We ran hybrid DFT (HSE06) on P on N's site in β-Si3N4 [P63/m] (charge -1, spin 1/2, on the N site with 3 Si at a mean 1.74 Å, about C1 symmetry) (remark: this charge is never the stable one) and found that its total spin population on the N atoms is 0.36 electrons, its total spin population on the P atoms is 0.01 electrons and its total spin population on the Si atoms is 0.64 electrons.
We ran PBEsol on HSE06 geometries on a vacancy of O next to a vacancy of O in Si2N2O [Cmc21] (charge +1, spin 1/2, about Cs symmetry) (remark: this charge is never the stable one) and found that its total spin population on the N atoms is 0.38 electrons, its total spin population on the O atoms is 0.03 electrons and its total spin population on the Si atoms is 0.59 electrons.
When a N dopant on an O site paired with the Zn vacancy in zinc oxide ZnO (-2 charge state, S = 1/2, symmetry close to Cs) is calculated with r2SCAN on HSE06 geometries, the total spin population on the N atoms is 0.88 electrons, the total spin population on the O atoms is 0.07 electrons and the total spin population on the Zn atoms is 0.05 electrons.
When the N–vacancy pair in Si (0 charge state, S = 1/2, symmetry close to Cs) is calculated with DD-PBE0 on HSE06 geometries, the total spin population on the N atoms is 0.01 electrons and the total spin population on the Si atoms is 0.99 electrons.